Computed values

| formula | symmetry | system | functional | isotropic ¹³C hyperfine coupling a [MHz] | axial ¹³C hyperfine coupling b (A∥ = a + 2b) [MHz] | net spin on the atom (in its Voronoi cell) [electrons] |
|---|---|---|---|---|---|---|
| 4H-SiC | P63mc | Al on Si's site next to Mg on Si's site, 4H polytype, charge -1, spin 1, on the hexagonal site of Si and the quasi-cubic site of Si, about Cs symmetry, nucleus: C with 3 Si at 1.85 to 1.86 Å and 1 Al at 1.99 Å, 3.01 Å from the atom with the most spin | PBEsol on HSE06 geometries | 7.12 | 3.93 | 0.079 |
| carbon | Fd3̄m, #227 | tin–nitrogen complex (SnC–NC), charge 0, spin 1/2, about Cs symmetry, nucleus: C with 4 C at 1.53 to 1.55 Å, 2.34 Å from the atom with the most spin, mean of 2 alike | DD-PBE0 on HSE06 geometries | 40.5 | 3.61 | 0.034 |